First-principles data

AsCrO3 in R-3 by r²SCAN+U => maximum on-site magnetic moment 2.38 μ_B, saturation magnetisation μ_0M_s 0.00 T, min(E_non-FM) − E_FM -105.9 meV per magnetic atom
Br5In3Mo in C2/m by r²SCAN+U => maximum on-site magnetic moment 2.88 μ_B, saturation magnetisation μ_0M_s 0.00 T, min(E_non-FM) − E_FM -49 meV per magnetic atom
Ag5Mn4O10 in P1 by r²SCAN+U => maximum on-site magnetic moment 3.28 μ_B, saturation magnetisation μ_0M_s 0.65 T, min(E_non-FM) − E_FM 23 meV per magnetic atom
Al2MnTe4 in P-42m by r²SCAN+rVV10 => maximum on-site magnetic moment 4.35 μ_B, saturation magnetisation μ_0M_s 0.00 T, min(E_non-FM) − E_FM -11 meV per magnetic atom